Calculations on the (010) surface of orthorhombic Ba2In4PdPt [Amm2, #38] (outermost layer Ba2In4PdPt, subsurface Ba2In4PdPt) with r2SCAN meta-GGA yield a work function of 3.5 eV.
With r2SCAN meta-GGA, we obtain for the (101) surface of tetragonal O5Sr2Ti2 [P4/mmm, #123] (outermost layer a half layer of Sr, subsurface TiO) a work function of 2.5 eV.
Calculations on the (001) surface of orthorhombic ordered VW0.25Mo0.75 [Pmmm, #47] (outermost layer VMo, subsurface VMo and VW) with r2SCAN meta-GGA yield a work function of 4.7 eV.
Calculations on the (10-12) surface of hexagonal TeZn [P6_422, #181] (outermost layer TeZn, subsurface TeZn and TeZn, from the bulk band edges) with r2SCAN+rVV10 yield an ionization energy of 5.3 eV. As measured, TeZn (phase not stated) has an ionisation energy of 5.76 eV (photothreshold).
With r2SCAN meta-GGA, we obtain for the (111) surface of half-Heusler BiMgNi (outermost layer Bi, subsurface Ni and, on the other side, outermost layer Mg, subsurface Ni) a mean surface energy of 0.90 J/m² and a mean tensile surface stress averaged over directions of 0.0 N/m.
Calculations on monoclinic GeNd2O5 [P2_1/c, #14] with r2SCAN meta-GGA yield an energy of formation of -3.1 eV/atom.
Calculations on Sn on In's site in In4As3P [P-43m] with HSE06 hybrid DFT yield a transition level above valence band (+1/0) of 0.65 eV and a transition level below conduction band (+1/0) of 0.00 eV.
Calculations on an O interstitial in rhombohedral La6MoO12 [R-3, #148] (under the most favorable growth conditions for the defect) with r2SCAN with HSE06 band edges yield a formation energy with Fermi level in mid gap of 1.92 eV.
With HSE06 hybrid DFT, we obtain for the (130) surface of Ba3SrO4 [Cmmm] (ending in half a plane of BaSr over O, from the bulk band edges) an electron affinity of -0.3 eV.
Calculations on the (11-1) surface of monoclinic Cr5Se8 [C2/m, #12] (outermost layer Se, subsurface Se, Cr, Cr and 2 Se) with r2SCAN meta-GGA yield a moment within spheres of topmost atoms (Cr) of 2.83 μB.
Calculations on Mg at the In position in rhombohedral F3In [R-3c, #167] with r2SCAN with HSE06 band edges (remark: further charges may be stable) yield a unpaired electrons (charge 0) of 1 and a unpaired electrons (charge -1) of 0.00.
Calculations on Li at the Mg position in triclinic MgO7S2 [P-1, #2] (Wyckoff position 1a (0, 0, 0)) with r2SCAN with HSE06 band edges (remark: further charges may be stable) yield a zero phonon line (electron capture at charge 0) of 5.77 eV, a relaxation energy (electron capture at charge 0) of 1.57 eV, a mean phonon energy (electron capture at charge 0) of 94 meV, a lower bound on the Huang Rhys factor (electron capture at charge 0) of 16.7, a classical barrier to nonradiative capture (electron capture at charge 0) of 2.80 eV and an emission peak if radiative (electron capture at charge 0) of 4.20 eV.
Calculations on rhombohedral CrInO6Sr3 [R-3c, #167] with r2SCAN+U yield a net moment of 0.0 μB/atom.
Calculations on orthorhombic C8H7BF3K [Pca2_1, #29] with r2SCAN+rVV10 yield an exfoliation energy of 11.7 meV/Å², an exfoliation energy of 7 meV/atom, a layer ionisation energy of 5.41 eV, a layer electron affinity of 1.99 eV and a layer thickness between outermost nuclei of 18.40 Å.
Calculations on the (10-10) surface of Sc3N2 [P-3m1] (ending in half a plane of Sc over ScN) with r2SCAN meta-GGA yield an outer atoms move out from slab middle (Sc) of -0.19 Å.
With r2SCAN meta-GGA, we obtain for the (112) surface of orthorhombic B4Mn3 [Immm, #71] (outermost layer B, subsurface MnB) a work function of 4.8 eV.